DFT results

DFT-r2SCAN gives HfTaVB$_{6}$ [P6$_{3}$/mmc] a magnetization M of 0.0 μB per atom.
DFT-r2SCAN gives BaMgSn [P4/nmm] a magnetization M of 0.0 μB per atom.
DFT-r2SCAN predicts that Hf$_{2}$CoP [P2$_{1}$/m] has a magnetization M of 0.0 μB per atom.
DFT-r2SCAN gives Rb2ReF6 [Fm-3m] a magnetization M of 0.0 μB per atom.
DFT-PBE gives RbMn2S4 [P2/m] a magnetization M of 0.7 μB per atom.
DFT-HSE06 gives Cu$_{2}$WO$_{4}$ [Fmm2] a magnetization M of 0.0 μB per atom.
DFT-r2SCAN gives K$_{2}$Cu$_{3}$GaTe$_{4}$ [C222] a magnetization M of 0.0 μB per atom.
DFT-r2SCAN predicts that BaCuMnS$_{3}$ [Cmcm] has a magnetization M of 0.7 μB per atom.
DFT-r2SCAN predicts that SrAl$_{2}$ThO$_{6}$ [Pmma] has a magnetization M of 0.0 μB per atom.
DFT-r2SCAN predicts that Li2AuAs [Cmcm] has a magnetization M of 0.0 μB per atom.
DFT-r2SCAN predicts that Co$_{3}$VSe$_{4}$ [P$\bar{4}$3m] has a magnetization M of 0.8 μB per atom.
DFT-HSE06 predicts that NaLi3(SO4)2 [P-3] has a magnetization M of 0.0 μB per atom.
DFT-r2SCAN predicts that SnS$_{2}$ [P4$_{2}$/nmc] has a magnetization M of 0.0 μB per atom.
DFT-PBE predicts that Sm$_{2}$RhAu [Fm$\bar{3}$m] (remark: 4f moments left out) has a magnetization M of 0.0 μB per atom.
r2SCAN+rVV10 gives RbMgSiSe3 [Cm] a magnetization M of 0.0 μB per atom.
DFT-PBE predicts that U$_{3}$IrPt$_{2}$Sn$_{3}$ [P$\bar{6}$2m] has a magnetization M of 0.9 μB per atom.